First-principles data

Q: What does PBE+D3(BJ) give for Se in P3121 (+3% biaxial strain in the (0001) plane)?
A: The strain perpendicular to the (0001) plane is -1.565 %.

Q: What does MACE-MPA-0 (machine-learned potential) give for trigonal BaNa₂S₂ in P3̄m1, No. 164?
A: The B0 is 36 GPa.

Task: estimate the PBEsol result for orthorhombic Cd₂MnSeTe₂ in Imm2, No. 44 (-3% biaxial strain in (001), no Poisson relaxation).
Answer: average nearest-neighbor distance 2.616 Å, minimum first-shell coordination distance d_min of Mn 2.475 Å and longest Mn–X distance (X = first-shell neighbor) 2.644 Å

Task: estimate the PBE result for tetragonal K₂ZrWO₆ in P4/mmm, No. 123 (-2.4% biaxial strain parallel to (100)).
Answer: atomic volume 13.0 Å³ per atom

Q: What does PBE give for Hf3NbS8 in P-4m2?
A: The ΔEf is -1.11 eV per atom.

Experimentally, KI (rocksalt, Fm-3m) at ambient pressure has a band gap of 6.0 eV.
Q: What does PBE0 give for hexagonal KI in P6₃/mmc, No. 194 (P = 1 GPa)?
A: The calculated band gap is 5.58 eV.

Q: What does PBEsol give for orthorhombic RuPd₂Ni₃Si₃ in Amm2, No. 38?
A: The atomic volume is 12.2 Å³ per atom.

Task: estimate the MACE-MPA-0 (machine-learned potential) result for monoclinic Cr₃MoAs₄ in P2/m, No. 10 (remark: doubtful: it relaxed to a cell whose proportions differ from the given one's by over 8%).
Answer: ΔEf -0.14 eV per atom

Task: estimate the PBE+D3(BJ) result for TlSbO2 in P4mm (-2.25% biaxial strain in the (001) plane, other dimensions held).
Answer: lowest q = 0 optical phonon frequency ν_opt (minus sign if imaginary) 82.97 cm-1, ε∞ (isotropic average) 7.559 and isotropically averaged refractive index n(λ → ∞) 2.749

Task: estimate the SevenNet-l3i5+D3(BJ) (machine-learned potential) result for tetragonal Au₂ZnGeS₄ in I4̄2m, No. 121 (P = 1.5 GPa).
Answer: atomic volume 21.0 Å³ per atom

Q: What does LDA give for monoclinic Ge₂SiN₄ in Pm, No. 6 (+2% axial strain in the [010] direction)?
A: The uniaxial stress (+ tensile, − compressive) is 8.006 GPa.

Task: estimate the PBE+U result for RuFeP6O18 in P-1.
Answer: atomic volume 14.9 Å³ per atom

Task: estimate the LDA result for trigonal In₃PAs₂ in P3m1, No. 156.
Answer: atomic volume 26.7 Å³ per atom

Q: What does PBE+D3 give for rhombohedral BiSbSeTe₂ in R3m, No. 160?
A: The single-crystal elastic constant C44 is 14.41 GPa.

Task: estimate the PBEsol result for InAl4P5 in R3m (-3% uniaxial strain along [0001], other dimensions held).
Answer: CBM effective mass 0.34 m_0

Q: What does r2SCAN give for orthorhombic ordered Ge₀.₅Si₀.₅O₂ in Fmmm, No. 69 (P = 8 GPa)?
A: The unit cell dimension a is 5.353 Å, the cell length b is 12.47 Å, the lattice parameter c is 13.04 Å, the density ρ is 2.514 g/cm3, the average nearest-neighbor distance is 1.614 Å and the minimum first-shell coordination distance d_min of O is 1.583 Å.